Computed values

Crystal, Case, Theory, Remark, Result
S in the Σ5 (001) twist grain boundary of BCC Mo, areal solute density 1/0.99 nm⁻², r²SCAN, only its sign was checked against measurements, "Rice-Wang change in work of separation per solute atom, solute at its most stable site on either fracture surface (negative if embrittling) -2.33 eV; ΔW_sep per unit area with the solute on its preferred fracture surface, at the most stable site -0.38 J/m²"
F at the Σ11 (113)[1-10] symmetric tilt grain boundary in fcc Cu, one solute atom per 0.85 nm², RPBE, only its sign in r2SCAN was checked against measurements, "Rice-Wang change in work of separation per solute atom, solute at its most stable site on either fracture surface (negative if embrittling) -2.22 eV"